First-principles data

Q: What does r²SCAN+SOC give for HfTe (I41md)?
A: The volume per atom is 23.5 Å^3/atom.

Task: estimate the evGW@r²SCAN result for ScBi3S6 (R-3).
Answer: calculated bandgap 2.51 eV

Q: What does HISS give for Ga2C (P6_3/mmc) (remark: doubtful)?
A: The calculated direct band gap is 2.816 eV.

Q: What does PBEsol give for MgCu2SiSe4 (Pmn21) (+1.2% uniaxial strain along [010]) (remark: doubtful)?
A: The relative permittivity ε_r (electronic contribution, averaged over directions) is 8.413 and the isotropically averaged refractive index n(λ → ∞) is 2.901.

Q: What does SG4 give for MoP2 (C2/m)?
A: The formation energy per atom is -0.65 eV/atom.

Task: estimate the HSE12s result for Ti2TaCu3 (Pmmm) (remark: doubtful: it relaxed to a cell whose proportions differ from the given one's by over 8%).
Answer: B_0 140 GPa

Task: estimate the PBEsol result for Ca2Sn3Al (Cm) (using the Ca2Ga3Al cell parameters).
Answer: calculated bandgap 0.00 eV

Task: estimate the PET-OMat-S (machine-learned potential) result for Zr3NbPd4Ga4 (Cm).
Answer: formation energy per atom -0.57 eV/atom

Task: estimate the r2SCAN result for Hf2Ge (I4/mcm) (-1% biaxial strain in the (001) plane).
Answer: electronic DOS in a window of about ±0.2 eV centered on the Fermi energy 0.352 states/eV per atom, energy relative to the unstrained structure 3.821 meV atom⁻¹ and average of the two in-plane principal stresses (tension taken as positive) -3.222 GPa

Task: estimate the r2SCAN result for CrMn2Ni (P4/mmm) (+0.75% [100] uniaxial strain) (remark: doubtful).
Answer: lowest Γ-point phonon frequency excluding acoustic modes (imaginary reported as negative) 175.7 cm-1

Task: estimate the HSE06+BSE result for barium aluminum niobate (Ba2AlNbO6) (Fm-3m) (-2.4% [111] uniaxial strain).
Answer: lowest direct exciton binding energy 0.673 eV and refractive index at λ = 589 nm from the Bethe–Salpeter equation 2.261

Q: What does optB88-vdW give for SnZrSSe3 (P3m1)?
A: The calculated bandgap is 0.26 eV.

Q: What does PET-OMat-S+D3(BJ) (machine-learned potential) give for AsNS2F6 (C2/m) (external pressure of 1 GPa)?
A: The volume per atom is 15.1 Å^3/atom.

Task: estimate the PBEsol result for K2TlTaSe4 (I-42m) ((001)-plane biaxial strain: -3.6%).
Answer: low-frequency dielectric constant 13.6

Q: What does PET-OMat-S (machine-learned potential) give for AlInGaBAs4 (Pm) (external pressure of 1.5 GPa)?
A: The lowest Γ-point phonon frequency excluding acoustic modes (imaginary reported as negative) is 54.85 cm-1.

Q: What does r2SCAN give for InAl4As4Sb (R3m)?
A: The hole effective mass m_h* harmonically averaged over directions is 0.265 m0.

Task: estimate the PBEsol result for 3R-copper(I) aluminate ((10-10)-plane biaxial strain: +1%).
Answer: lowest Γ-point phonon frequency excluding acoustic modes (imaginary reported as negative) 155.1 cm-1, average lattice thermal conductivity at 300 K 56.06 W m-1 K-1, κ_L (⊥ c, 300 K) 49.76 W m-1 K-1, κ_L,c(300 K) 68.67 W m-1 K-1 and average κ_L at 300 K (isotopically pure) 56.85 W m-1 K-1
In the lab, unstrained CuAlO2 (delafossite, R-3m) shows a thermal conductivity of 3.5 W/(m K) (298 K, bulk material) and a thermal conductivity of 3.5 W/(m K) (298 K).

Task: estimate the vdW-DF3-opt1 result for CaSr2Sb2 (P-3m1).
Answer: B_0 35 GPa

Task: estimate the r2SCAN result for BeZnSe2 (R-3m).
Answer: lowest Γ-point phonon frequency excluding acoustic modes (imaginary reported as negative) -133.2 cm-1

Task: estimate the r2SCAN result for ordered Mo2Si0.25Ge0.75 (P422) (remark: without LO-TO splitting).
Answer: highest optical phonon frequency at Γ 416 cm-1

Q: What does PBEsol give for NbTiN2 (Pmc2_1)?
A: The room-temperature resistivity is 35.1 μΩ-cm.

Task: estimate the r2SCAN result for ordered Ge0.2Si0.8 (C2/m) (remark: without LO-TO splitting).
Answer: highest optical phonon frequency at Γ 506 cm-1

Task: estimate the PBEsol result for ordered InAs0.5Sb0.5 (Pmm2) (remark: without LO-TO splitting).
Answer: highest optical phonon frequency at Γ 212 cm-1

Q: What does r²SCAN+SOC give for Cd5SnS4Se2 (P-3m1)?
A: The formation energy per atom is -0.65 eV/atom.

Task: estimate the LDA+U result for SrMn2H6 (P6/mmm).
Answer: magnetization M 0.83 μB per atom

Q: What does HSE06 give for ordered Ga0.5In0.5F2 (C2/c)?
A: The formation energy per atom is -2.44 eV/atom.

Q: What does PBEsol give for LaPtNiZn (R3m)?
A: The room-temperature resistivity is 22.0 μΩ-cm.

Q: What does r2SCAN give for MgCd5S2Te4 (P3m1)?
A: The lowest Γ-point phonon frequency excluding acoustic modes (imaginary reported as negative) is 19.86 cm-1, the average lattice thermal conductivity at 300 K is 3.192 W m-1 K-1, the κ_L (⊥ c, 300 K) is 3.542 W m-1 K-1 and the average κ_L at 300 K (isotopically pure) is 3.233 W m-1 K-1.

Task: estimate the PET-OMAD-S (machine-learned potential) result for Ag2LiAsTeSe3 (P1).
Answer: volume per atom 24.5 Å^3/atom

Task: estimate the PET-MAD-S 1.6 (machine-learned potential) result for Zr5GeTa2C2 (I4/mmm).
Answer: Debye temperature from elastic constants 351.1 K

Q: What does r2SCAN give for MgRhZn (Amm2) ((100)-plane biaxial strain: +1%)?
A: The electronic DOS in a window of about ±0.2 eV centered on the Fermi energy is 0.244 states/eV per atom, the energy relative to the unstrained structure is 2.109 meV atom⁻¹ and the average of the two in-plane principal stresses (tension taken as positive) is 2.259 GPa.

Q: What does r2SCAN give for BaSrZnO2Br2 (Cm)?
A: The maximum zone-centre phonon frequency ω_max of the modelled cell is 690.4 cm-1 and the Ba2ZnO2Br2–Sr2ZnO2Br2 mixing energy (C2/m endmembers as reference) is 6.601 meV atom⁻¹.